First-principles data

tetragonal YGa5Al (P4/mmm) by r²SCAN -> real part of the dielectric constant at a wavelength of 633 nm -25, imaginary part of the dielectric function at 633 nm 42
trigonal Ra2SrN2 (P-3m1) by r2SCAN+rVV10 -> real part of the dielectric constant at a wavelength of 633 nm 1.1, imaginary part of the dielectric function at 633 nm 9.6
tetragonal LaIr2Sn2 (I4/mmm) by r²SCAN -> real part of the dielectric constant at a wavelength of 633 nm 5.4, imaginary part of the dielectric function at 633 nm 14
trigonal La2Pd9Sn4 (P-3m1) by r²SCAN -> real part of the dielectric constant at a wavelength of 633 nm -6.3, imaginary part of the dielectric function at 633 nm 8.4
CaCo2Ga9 (P6/mmm) by r²SCAN -> real part of the dielectric constant at a wavelength of 633 nm 4.5, imaginary part of the dielectric function at 633 nm 37
platinum (Pt) by r²SCAN -> real part of the dielectric constant at a wavelength of 633 nm -26, imaginary part of the dielectric function at 633 nm 22
Co3Al3Si4 (Im-3m) by r²SCAN -> real part of the dielectric constant at a wavelength of 633 nm 4.0, imaginary part of the dielectric function at 633 nm 18
tetragonal Pd2AuAl2 (P4/mbm) by r²SCAN -> real part of the dielectric constant at a wavelength of 633 nm 0.42, imaginary part of the dielectric function at 633 nm 12
orthorhombic Ca3Rh2As3 (Cmcm) by r²SCAN -> real part of the dielectric constant at a wavelength of 633 nm 0.18, imaginary part of the dielectric function at 633 nm 14
trigonal Ti2Ni4Al3 (P-3m1) by r²SCAN -> real part of the dielectric constant at a wavelength of 633 nm 8.0, imaginary part of the dielectric function at 633 nm 19
CeMg2Si2-type BaPd2As2 by r²SCAN -> real part of the dielectric constant at a wavelength of 633 nm 1.9, imaginary part of the dielectric function at 633 nm 9.7
tetragonal ScNi2Pd (P4/mmm) by r²SCAN -> real part of the dielectric constant at a wavelength of 633 nm 5.7, imaginary part of the dielectric function at 633 nm 36
cubic TaMn2 (Fd-3m) by r²SCAN -> real part of the dielectric constant at a wavelength of 633 nm 4.8, imaginary part of the dielectric function at 633 nm 29
tetragonal Sr2PdCu4Ge3 (P-4m2) by r²SCAN -> real part of the dielectric constant at a wavelength of 633 nm -5.7, imaginary part of the dielectric function at 633 nm 12
SrYSe2 (R-3m) by r2SCAN+rVV10 -> real part of the dielectric constant at a wavelength of 633 nm -0.08, imaginary part of the dielectric function at 633 nm 1.3
tetragonal CaLa2P2 (P4/mbm) by r2SCAN+rVV10 -> real part of the dielectric constant at a wavelength of 633 nm 7.0, imaginary part of the dielectric function at 633 nm 8.6
trigonal SrPt2ZnSi2 (P-3m1) by r²SCAN -> real part of the dielectric constant at a wavelength of 633 nm -3.2, imaginary part of the dielectric function at 633 nm 10
orthorhombic Y2Pd3 (Cmce) by r²SCAN -> real part of the dielectric constant at a wavelength of 633 nm 1.6, imaginary part of the dielectric function at 633 nm 15
orthorhombic Li4Nd3Ge4 (Immm) by r²SCAN -> real part of the dielectric constant at a wavelength of 633 nm 6.3, imaginary part of the dielectric function at 633 nm 16
tetragonal CoGa5 (I4/mcm) by r²SCAN -> real part of the dielectric constant at a wavelength of 633 nm 14, imaginary part of the dielectric function at 633 nm 53
hexagonal ordered Ba0.5Ca0.5Pt4B (P6/mmm) by r²SCAN -> real part of the dielectric constant at a wavelength of 633 nm -1.9, imaginary part of the dielectric function at 633 nm 22
cubic RuIrGaAl (F-43m) by r²SCAN -> real part of the dielectric constant at a wavelength of 633 nm 4.8, imaginary part of the dielectric function at 633 nm 6.8
rhombohedral Sc2SnC (R-3m) by r²SCAN -> real part of the dielectric constant at a wavelength of 633 nm -2.9, imaginary part of the dielectric function at 633 nm 17
orthorhombic ZrNiZn2 (Cmcm) by r²SCAN -> real part of the dielectric constant at a wavelength of 633 nm -0.72, imaginary part of the dielectric function at 633 nm 23